[LDA (VWN)] NiIrGe2(010) (space group Pmc21), slab thickness = 11.9 Å: mean density of states in a window of roughly ±0.2 eV centred on EF = 0.357 states/eV per atom
[HISS] Sr5N2S2 (space group C2/m), (010) surface, 4.9 Å film: electron affinity (EA) = 1.87 eV
[HSEsol] Ga2AuPt, thin (110)-oriented layer, with a thickness of about 9 Å, orientation given in the ordered crystal's own axes: computed bandgap energy = 0.00 eV
[r²SCAN+SOC] Pt5W (space group Cmmm), neutral vacancy on the Pt sublattice (site 1 of 3), simulation box of 36 atoms: mean density of states in a window of roughly ±0.4 eV centred on EF = 0.762 states/eV per atom
[rVV10] Sb4Se3Te3 (space group Cm): unit cell dimension a = 7.397 angstrom, cell parameter along the b axis = 4.267 angstrom, lattice constant c = 19.79 angstrom
[DFT-r2SCAN] Pt5Mo, thin (010)-oriented layer, ca. 12 Å thick: computed bandgap energy = 0.00 eV
[PBEsol+D3] 2H-SnS2: computed minimum direct band gap = 1.302 eV; vs experiment: smallest direct gap 2.88 eV (CdI2 type, single crystal, forbidden direct transitions, optical absorption)
[PET-OMAD-S (machine-learned potential)] Ge3SeTe2 (space group P3m1), substitutional P impurity at the Se site, 1 of 4 replaced: substitution energy E_sub = 0.77 eV
[DFT-HSE06] CsTe4 (space group P21/c): computed largest energy gap near the Fermi level = 1.103 eV, computed E_LUMO − E_HOMO = 1.103 eV
[BEEF-vdW] Ag5InSn2 (space group I4/mmm), Cd substituting for In, 1 in 4: mean density of states in a window of roughly ±0.4 eV centred on EF = 0.316 states/eV per atom
[DFT-PBEsol] NaLiBe2P2 (space group P-3m1), (11-20) surface, 3.6 Å film: mean nearest-neighbour (NN) spacing = 2.312 angstrom, vertical distance between the film's topmost and bottommost nuclei = 3.330 angstrom, minimum nearest-neighbour distance = 2.106 angstrom
[DFT-r2SCAN] ZnMgO2(100) (space group Pmma), slab thickness = 14.8 Å: electron affinity (EA) = 2.31 eV
[HISS+SOC] MoZr2Si6(001) (space group C222), slab thickness = 20.0 Å: computed bandgap energy = 0.00 eV
[DFT-r2SCAN] TaPd2 (space group Immm), Ni substituting for Pd, 1 in 18: substitution energy E_sub = 0.52 eV
[SG4] In4PdSr (space group P21/m): mean density of states in a window of roughly ±0.4 eV centred on EF = 0.403 states/eV per atom
[r²SCAN+SOC] PdAu6Cu (space group P4/mmm), neutral Au vacancy (next to 8 Au and 4 Pd), 32-atom cell, from the pure elements (remark: doubtful: it includes the strain energy of another functional's geometry): defect formation energy = 0.98 eV
[DFT-HSE06] Al6CuRu5 (space group C2/m), substitutional Pb impurity at the Al site (next to 6 Al, 2 Cu and 6 Ru), 1 of 12 replaced: mean density of states in a window of roughly ±0.4 eV centred on EF = 0.263 states/eV per atom
[r²SCAN+rVV10] InGaPAs (space group Pmm2), (010) surface, 18.3 Å film: computed minimum direct band gap = 1.007 eV
[DFT-PBEsol] NbZrSi2As2 (space group P4mm), substitutional Ti impurity at the Zr site, 1 of 4 replaced: substitution energy E_sub = 0.47 eV
[DFT-HSE06] Zn4CdS3Te2(010) (space group Imm2), slab thickness = 6.1 Å: γ_surf = 0.35 J/m²
[DFT-HSE06] ZnTe (space group Pmmn), substitutional In impurity at the Zn site (site 1 of 2), 1 of 12 replaced (remark: doubtful: it includes the strain energy of another functional's geometry): substitution energy E_sub = 1.38 eV
[MGGAC] AlCuNiNb(110) (space group F-43m), slab thickness = 8.5 Å: mean density of states in a window of roughly ±0.2 eV centred on EF = 0.475 states/eV per atom
[DFT-r2SCAN] ZnSi2O5 (space group Cmcm): unit cell dimension a = 3.139 angstrom, cell parameter along the b axis = 10.01 angstrom, lattice constant c = 9.752 angstrom, mass density = 4.368 g/cm3, mean nearest-neighbour (NN) spacing = 1.727 angstrom, minimum nearest-neighbour distance = 1.663 angstrom
[HSE03] Mo2CeCSi2 (space group P4/mmm): mean density of states in a window of roughly ±0.4 eV centred on EF = 0.683 states/eV per atom
[DFT-r2SCAN] VO2(110) (space group Cmcm), slab thickness = 9.3 Å: ionization potential = 4.84 eV
[PET-OMat-S (machine-learned potential)] FeCo11Ni3Cu3 (space group P3), far pair: energy change ΔE on forming the pair from isolated defects = 0.027 eV
[PET-OMat-S (machine-learned potential)] CdO (space group P63/m), (0001) surface, 3.7 Å film: γ_surf = 0.50 J/m²; vs experiment: CdO (Fm-3m): mean surface energy 0.5 J/m² (rough surface enthalpy from heat of dissolution of powder, heat of solution calorimetry)
[DFT-HSE06] Bi (space group P63/mmc): computed bandgap energy = 0.00 eV; vs experiment: Bi (phase not stated): band gap 0.8 eV (monolayer, planar honeycomb bonded to SiC(0001), topologically nontrivial gap)
[HSE03] Nb2NiS4Se2 (space group C2/m): mean density of states in a window of roughly ±0.2 eV centred on EF = 0.151 states/eV per atom
[DFT-r2SCAN] MnVHfSi2 (space group C2/m): mass density = 7.809 g/cm3, mean nearest-neighbour (NN) spacing = 2.407 angstrom, unit cell dimension a = 9.262 angstrom, cell parameter along the b axis = 4.004 angstrom, lattice constant c = 9.035 angstrom, lattice parameter β (conventional cell) = 120.2 deg
[rMS-RPBEl] Ge2C(110) (space group I41/amd), slab thickness = 7.4 Å: mean density of states in a window of roughly ±0.2 eV centred on EF = 0.415 states/eV per atom
[DFT-HSE06] InAl2Sb3 (space group Cc), (010) surface, 13.3 Å film: mean nearest-neighbour (NN) spacing = 2.686 angstrom, vertical distance between the film's topmost and bottommost nuclei = 11.61 angstrom, minimum nearest-neighbour distance = 2.635 angstrom